Simulation summary

With PBE0, we obtain for Cs2Au2Br5I in Fmm2 a computed E<sub>g</sub>^dir of 1.696 eV.